DFT results

GaN, nearest-neighbor S_N–Hᵢ pair, lowest formation energy configuration for each q
functional: DD-r2SCAN
remark: not checked against measurements
relaxation volume (charge 0): 16.0 Å³
slope of the formation energy with tensile biaxial strain in the (001) plane (charge 0): -288 meV/%
slope of the formation energy with tensile strain under uniaxial stress along [100] (charge 0, minimum over orientations): -99 meV/%
slope of the formation energy with tensile strain under uniaxial stress along [100] (charge 0, maximum over orientations): -94 meV/%

4H-SiC in P63mc, Si on C's site next to Ti on Si's site, in its lowest form at each charge
functional: HSE06 hybrid DFT
remark: not checked against measurements
relaxation volume (charge +1, Fermi level at the valence band top): 17.7 Å³
relaxation volume (charge +1, Fermi level at the conduction band bottom): 18.1 Å³
slope of the formation energy with tensile biaxial strain in the (001) plane (charge +1, Fermi level at the valence band top): -712 meV/%
slope of the formation energy with tensile strain under uniaxial stress along [100] (charge +1, Fermi level at the valence band top): -281 meV/%

bixbyite In₂O₃ in Ia3̄, nearest-neighbor Zn_In–Hᵢ pair, lowest formation energy configuration for each q
functional: DD-r2SCAN
remark: not checked against measurements
relaxation volume (charge +1, Fermi level at the valence band top): 0.6 Å³
relaxation volume (charge +1, Fermi level at the conduction band bottom): 6.3 Å³

cubic CoSi₂ in Fm3̄m, added Zn atom, on a Co site, having kicked out the Co atom
functional: r2SCAN meta-GGA
relaxation volume (192-site supercell): 10.8 Å³
distance from the defect atom to the nearest Si atom: 2.44 Å
Bader charge of the Zn defect atom: -0.34 e